First-principles data

* monoclinic NaAuH2S2 (Pm): r²SCAN average of the 3 shortest interatomic distances from the Au site 2.484 Å